Computed values

r2SCAN on HSE06 geometries gives the point defect Au_Ga in beta-gallia (charge -1, spin 1/2, on the Ga site with 6 O at a mean 2.00 Å, about C1 symmetry) a net unpaired spin on all gold atoms combined of 0.55 electrons, a net unpaired spin on all gallium atoms combined of 0.01 electrons and a net unpaired spin on all oxygen atoms combined of 0.44 electrons.